Computed values

Re2W3Ta2 (I4/mmm), spin-orbit: if heavy by Eliashberg theory (on r2SCAN's linear response, with PBEsol's spin-orbit correction) → coherence length ξ of the defect-free superconductor from r2SCAN, with any correction for spin-orbit interaction 396 nm, superconducting gap variation across the Fermi surface (r2SCAN, SOC-corrected where applicable) 136 %, λ × mean-squared phonon energy from r2SCAN (SOC correction included, if any) 162 meV²
Pb4As3 (R-3m), spin-orbit: if heavy by Eliashberg theory (on r2SCAN's linear response, with PBEsol's spin-orbit correction) → coherence length ξ of the defect-free superconductor from r2SCAN, with any correction for spin-orbit interaction 396 nm, λ × mean-squared phonon energy from r2SCAN (SOC correction included, if any) 74 meV²
C15 Cr2Ta by Eliashberg theory (on r2SCAN's linear response, with PBEsol's spin-orbit correction) → coherence length ξ of the defect-free superconductor from r2SCAN, with any correction for spin-orbit interaction 30 nm, λ × mean-squared phonon energy from r2SCAN (SOC correction included, if any) 493 meV², r2SCAN logarithmically averaged phonon energy ħω_log, with the spin-orbit coupling correction if any 21.3 meV
TaHfN (P4/nmm) by Eliashberg theory (on r2SCAN's linear response, with PBEsol's spin-orbit correction) → coherence length ξ of the defect-free superconductor from r2SCAN, with any correction for spin-orbit interaction 107 nm, λ × mean-squared phonon energy from r2SCAN (SOC correction included, if any) 577 meV², logarithmic average phonon frequency ω_log 18.9 meV
ordered Hf0.25Zr0.75N (R-3m) by Eliashberg theory (on r2SCAN's linear response, with PBEsol's spin-orbit correction) → coherence length ξ of the defect-free superconductor from r2SCAN, with any correction for spin-orbit interaction 53 nm, λ × mean-squared phonon energy from r2SCAN (SOC correction included, if any) 1184 meV², r2SCAN logarithmically averaged phonon energy ħω_log, with the spin-orbit coupling correction if any 27.8 meV
Sc4Te4Se (I4/m), spin-orbit: if heavy by Eliashberg theory (on r2SCAN's linear response, with PBEsol's spin-orbit correction) → coherence length ξ of the defect-free superconductor from r2SCAN, with any correction for spin-orbit interaction 2105 nm, λ × mean-squared phonon energy from r2SCAN (SOC correction included, if any) 126 meV²
Sc4GeTe3 (Pm-3m), spin-orbit: if heavy by Eliashberg theory (on r2SCAN's linear response, with PBEsol's spin-orbit correction) → coherence length ξ of the defect-free superconductor from r2SCAN, with any correction for spin-orbit interaction 5274 nm, λ × mean-squared phonon energy from r2SCAN (SOC correction included, if any) 114 meV²
PtNbSi (Pnma) by Eliashberg theory (on r2SCAN's linear response, with PBEsol's spin-orbit correction) → coherence length ξ of the defect-free superconductor from r2SCAN, with any correction for spin-orbit interaction 48 nm, λ × mean-squared phonon energy from r2SCAN (SOC correction included, if any) 225 meV², logarithmic average phonon frequency ω_log 12.8 meV
In4SbTe3 (Pm-3m), spin-orbit: if heavy by Eliashberg theory (on r2SCAN's linear response, with PBEsol's spin-orbit correction) → coherence length ξ of the defect-free superconductor from r2SCAN, with any correction for spin-orbit interaction 1142 nm, λ × mean-squared phonon energy from r2SCAN (SOC correction included, if any) 57 meV²
antiperovskite SnLa3N by Eliashberg theory (on r2SCAN's linear response, with PBEsol's spin-orbit correction) → coherence length ξ of the defect-free superconductor from r2SCAN, with any correction for spin-orbit interaction 238 nm, λ × mean-squared phonon energy from r2SCAN (SOC correction included, if any) 171 meV², r2SCAN logarithmically averaged phonon energy ħω_log, with the spin-orbit coupling correction if any 11.4 meV
W2B (I4/m) by Eliashberg theory (on r2SCAN's linear response, with PBEsol's spin-orbit correction) → coherence length ξ of the defect-free superconductor from r2SCAN, with any correction for spin-orbit interaction 81 nm, λ × mean-squared phonon energy from r2SCAN (SOC correction included, if any) 510 meV², r2SCAN logarithmically averaged phonon energy ħω_log, with the spin-orbit coupling correction if any 20.3 meV
RuRe3Y2 (P63/mmc) by Eliashberg theory (on r2SCAN's linear response, with PBEsol's spin-orbit correction) → coherence length ξ of the defect-free superconductor from r2SCAN, with any correction for spin-orbit interaction 57 nm, product λ⟨ω²⟩ of EPC constant and mean square phonon frequency 179.9 meV², r2SCAN logarithmically averaged phonon energy ħω_log, with the spin-orbit coupling correction if any 13.8 meV
Hf2YN3 (P-3m1) by Eliashberg theory (on r2SCAN's linear response, with PBEsol's spin-orbit correction) → coherence length ξ of the defect-free superconductor from r2SCAN, with any correction for spin-orbit interaction 172 nm, λ × mean-squared phonon energy from r2SCAN (SOC correction included, if any) 978 meV², r2SCAN logarithmically averaged phonon energy ħω_log, with the spin-orbit coupling correction if any 29.0 meV
GaPt3Y4 (Pm), spin-orbit: if heavy by Eliashberg theory (on r2SCAN's linear response, with PBEsol's spin-orbit correction) → coherence length ξ of the defect-free superconductor from r2SCAN, with any correction for spin-orbit interaction 592 nm, λ × mean-squared phonon energy from r2SCAN (SOC correction included, if any) 80 meV²
MgSn (P4/mmm) by Eliashberg theory (on r2SCAN's linear response, with PBEsol's spin-orbit correction) → coherence length ξ of the defect-free superconductor from r2SCAN, with any correction for spin-orbit interaction 239 nm, product λ⟨ω²⟩ of EPC constant and mean square phonon frequency 106.1 meV², r2SCAN logarithmically averaged phonon energy ħω_log, with the spin-orbit coupling correction if any 7.9 meV
PdTe2 (P-3m1) by Eliashberg theory (on r2SCAN's linear response, with PBEsol's spin-orbit correction) → coherence length ξ of the defect-free superconductor from r2SCAN, with any correction for spin-orbit interaction 531 nm, λ × mean-squared phonon energy from r2SCAN (SOC correction included, if any) 77 meV², r2SCAN logarithmically averaged phonon energy ħω_log, with the spin-orbit coupling correction if any 9.8 meV